Computed values

[rev-vdW-DF2] Si(111) with each topmost Si atom capped by a single H, band of the rock of CH3 bonded to C (mixed with the C-C stretch of CH3 bonded to C; rock of CH3 bonded to N; the lower in wavenumber of 2 such; 3 modes per cell) at the reacting site after the step Si-H* + Hf(NEtMe)4 → Si-Hf(NEtMe)3* + HNEtMe, 1.2 nm² cell (remark: not checked against measurements; the product may have lower forms): IR intensity per cell with the field normal to the surface = 4.2 km/mol